Simulation summary

Formula & Space group & Case & Method & Remark & Eb of interstitial N to the vacancy (no ZPE, Eb > 0 for attraction) [eV] & Vacancy trapping energy of interstitial nitrogen with zero-point correction (positive when trapping is favorable) [eV] \\
\hline
V2AlC & P63/mmc & N bound to the V vacancy, N coordinated by 3 Al and 2 V & r²SCAN & not checked against measurements & 0.12 & 0.12 \\